Compound; Symmetry; Case; Method; Remark; Result
As3 B2 In2 N1; Amm2; -; r2SCAN meta-GGA; -; ΔE_f 0.2 eV/atom
Pb2 Pt2 Zn1; P3̄m1; -; PET-OMat-S (machine-learned potential); -; bulk modulus 51 GPa
Ag2 Cu1 In1 S4; Aem2; -; vdW-DF-cx; doubtful: it includes the strain energy of another functional's geometry; ΔE relative to the I4̄ configuration 5.181 meV/atom
Al1 Au1 V2; I4/mmm; -; HSE06 hybrid DFT; doubtful; Fermi-surface average of v_F 6.074 10⁵ m/s
Al1 Cs1 S2; C2/c; -2.25% [010] uniaxial strain, lateral dimensions fixed; PBE0-1/3; -; theoretical bandgap 5.9 eV
Y4AlAs5; I4/m; -; HSE06 hybrid DFT; -; theoretical bandgap 0.0 eV
Rb4BeAsP; Cm; -; r²SCAN+D3(BJ)-ATM; doubtful: it includes the strain energy of another functional's geometry; ΔE_f -0.5 eV/atom
Pb3 S6 Te2 Zn5; P3m1; -; DFT (PBEsol); -; lowest optical-branch frequency at the BZ center (negative for an imaginary mode) -25.57 cm⁻¹
Al4 Co2 Mn1; R3̄m; -; DFT (PBEsol); -; "DOS near E_F (about ±0.2 eV) 0.429 states/eV per atom; degree of spin polarisation around E_F -16.82 %; maximum local spin moment 2.658 μB; MAE per atom (> 0 for easy axis) 0.001 meV/atom; magnetocrystalline anisotropy energy density (positive for an easy axis) 0.017 MJ/m³; orbital contribution to the magnetic moment of the most magnetic element 0.023 μB"
La1 O1 Sc1 Se2; P4/nmm; same cell size and shape as LaInOSe₂; r2SCAN meta-GGA; -; hole effective mass m_h* harmonically averaged over directions 0.607 m₀
AuZrPO5; C2/c; -; DD-RSH-CAM; -; theoretical E_g^dir 5.238 eV
Co4 Si4 Ti1 V3; Pm; -; r2SCAN meta-GGA; -; "crystallographic density D_x 6.319 g/cm³; mean NN distance 2.329 Å; a-axis length 5.967 Å; b-axis lattice constant 3.559 Å; c-axis lattice parameter 6.789 Å; lattice angle β of the conventional cell 90.39 °"